Simulation summary

Pm-3m KMgF3(100) on P63/mmc WS2(0001) by r2SCAN+rVV10 → work of separation 0.355 J m⁻², shortest film–substrate distance 2.87 Å, interface dipole Δ 0.0568 eV